Simulation summary

Task: estimate the r2SCAN result for Sc4RhCo2Zn (space group R-3m).
Answer: density of states within about 0.4 eV of the Fermi level 0.585 states/eV per atom, spin polarisation near the Fermi level -2.29 % and largest spin moment on one atom 1.358 μB

Task: estimate the PBEsol result for Co3IrRhRu2 (space group Pm).
Answer: density of states within about 0.4 eV of the Fermi level 1.232 states/eV per atom, spin polarisation near the Fermi level -20.38 %, largest spin moment on one atom 1.794 μB and energy of mixing from Ru2Rh2Co3 and Ru2Ir2Co3 in the R3m structure -2.302 meV/atom

Q: What does r2SCAN give for La8Ge5Sb (space group I-4)?
A: The density of states within about 0.4 eV of the Fermi level is 0.606 states/eV per atom.

Q: What does r2SCAN give for a neutral Al vacancy in Zr3Ir2RhAl3 (space group P31m) (27-atom cell)?
A: The density of states within about 0.4 eV of the Fermi level is 0.554 states/eV per atom.